Simulation summary

formula, case, functional, remark, lowest segregation energy relative to the same kind of site in bulk Al₃Sc (negative if bound) [eV]
Mo_Al substitution at the Σ5 (210)[001] STGB in Cu3Au-type Al₃Sc, 0.89 solute atoms per nm², GGA-PBEsol, not checked against measurements, -0.79